Calculated properties

crystal  space group  method  result
Ra2InZrO6 (radium indium zirconium oxide)  Fm-3m  r²SCAN  sizes of spin moments (with spin-orbit coupling, O) 0.17 μB; net spin moment (with spin-orbit coupling) 0.99 μB per formula unit
Mo-Ni-Sn compound MoNi9Sn2  P4/mmm  r²SCAN  sizes of spin moments (with spin-orbit coupling, Mo) 0.27 μB; net spin moment (with spin-orbit coupling) 0.75 μB per formula unit